Si(001)(2×1)-H, band of the bend of H bonded to two Si (mixed with the bend of SiH bonded to two Si; the higher in wavenumber of 2 such; one mode per cell) at the reacting site after the step H* + H* → H2(g) (with both atoms from the first of two neighbouring top atoms that aren't dimerised (SiH-H and SiH-H); each site atom also has an outer H), 2.4 nm² supercell
functional: rev-vdW-DF2
remark: not checked against measurements; the product may have lower forms
infrared intensity (per cell, field normal to the surface): 0.8 km/mol